Formula; Symmetry; Case; Functional; Remark; Result
4H-SiC; P6_3mc, hexagonal; point defect H_i, 4H polytype, charge -1, no free-carrier scattering, 1e20 defects/cm³; r2SCAN + T-matrix and Boltzmann transport; "this method missed its lab check on dopants that give free carriers; the defect's scattering is probably a little low"; "κ_lat perpendicular to c at 300 K 284 W/m-K; phonon thermal conductivity parallel to the c-axis at T = 300 K 248 W/m-K"
Ge; -; point defect Zn_i, neutral; PBEsol (partly with r2SCAN force constants) + T-matrix and Boltzmann transport; "the same calculation in r2SCAN missed its lab check; from a small supercell, whose images affect the defect strongly; the host's gap nearly or wholly closes in this functional; sensitive to a small gap between the defect's levels"; "lattice thermal conductivity at 300 K for a defect concentration of 1 × 10¹⁷ cm⁻³ 49.9 W/m-K; lattice thermal conductivity at 300 K for a defect concentration of 1 × 10¹⁸ cm⁻³ 49.3 W/m-K; lattice thermal conductivity κl (300 K, 1e19 defects/cm³) 45.2 W/m-K; κ_latt(300 K) at a defect concentration of 1×10²⁰ cm⁻³ 31.5 W/m-K; lattice thermal conductivity (LTC) with 1 × 10^21 defects/cm^3 at T = 300 K 14.1 W/m-K"